Calculated properties

We ran GGA-PBEsol on intermetallic Sr2Au6Pb [#225] and found that its atomic volume is 24.0 Å3/atom.
When intermetallic NbTa4PtAl2 [#6] is calculated with r2SCAN+SOC (remark: doubtful), the density of electronic states g(E) within roughly 0.2 eV on either side of the Fermi level is 0.560 states/eV per atom.
We ran GGA-PBEsol on samarium scandium phosphide (SmScP2) [#166] and found that its atomic volume is 20.7 Å3/atom.
We ran mBEEF on magnesium palladium oxide (Mg2PdO3) [#71] (+4.5% shear strain between [100] and [010]) and found that its density of electronic states g(E) within roughly 0.2 eV on either side of the Fermi level is 0.577 states/eV per atom.
We ran SevenNet-0 (machine-learned potential) on Li2UO3 [C2/m] and found that its E_form is -2.52 eV/atom.
We ran r²SCAN on intermetallic Nb2WCo5 [#44] and found that its ρ is 10.94 g cm⁻³, its mean nearest-neighbor separation is 2.522 Å, its lattice parameter a is 3.611 Å, its unit-cell edge length b is 3.665 Å, its lattice parameter c is 15.24 Å and its average distance from the Co site to its 8 nearest neighbors is 2.568 Å.
When magnesium hafnium nitride (MgHfN2) [#156] (-1.5% biaxial strain in the (11-20) plane, other dimensions held) is calculated with DFT-LDA, the calculated Eg (direct) is 3.153 eV.
We ran MS1 on C5H3Cl2HgI2Bi [C2/c] and found that its calculated Eg (direct) is 1.813 eV.
We ran PBEsol+U on europium palladium boride (EuPd3B) [#221] and found that its net magnetization is 1.41 Bohr magnetons per atom.
When MoW2Se3Te3 [#156] is calculated with rev-vdW-DF2, the E_form is -0.14 eV/atom.
When α-WO3 [#130] (-1.5% uniaxial strain along [001]) is calculated with r²SCAN, the stress along the uniaxial loading direction (positive for tension) is -2.966 GPa.
We ran PET-OMAD-S (machine-learned potential) on intermetallic La4RhAg2In [#166] (+2% biaxial strain in the (0001) plane) and found that its atomic volume is 26.8 Å3/atom.